Computed values

| crystal | symmetry | system | method | remark | surface energy per unit area [J/m²] |
|---|---|---|---|---|---|
| SrCa(CO₃)₂ | Pmc2₁ | (001) facet | r²SCAN | may be polar | 0.90 |
| W₃PtC₂ (tungsten platinum carbide) | P-6m2 | (20-21) facet | r²SCAN | - | 3.18 |
| CaAs₂O₆ | P-31m | (2-1-12) facet | r²SCAN+rVV10 | - | 1.15 |
| CuAlO₂ (copper aluminum oxide) | P4₁2₁2 | (111) facet | r²SCAN | perhaps lowered by a distortion | 1.24 |
| NaCu4Cd2Ga5 | P4/mbm | (100) surface | r²SCAN | - | 0.63 |
| Nb₃Mo₂Si₃C | P6₃/mcm | (10-12) facet | r²SCAN | - | 2.44 |
| RaNbO3 | Pm-3m | (100) surface | r²SCAN+rVV10 | - | 1.40 |
| Sc₆Se₅S | C2/m | (10-1) facet | r²SCAN | - | 0.60 |
| CsNO₃ | Pmmn | (111) facet | r²SCAN+rVV10 | - | 0.26 |
| Li2FeAlO4 | Pc | (001) surface | r²SCAN+U | - | 1.54 |
| VRu2Ir2 | C2/c | (010) surface | r²SCAN | - | 2.98 |
| MnTi₂O₄ (manganese titanium oxide) | Pnnm | (100) facet | r²SCAN | - | 1.29 |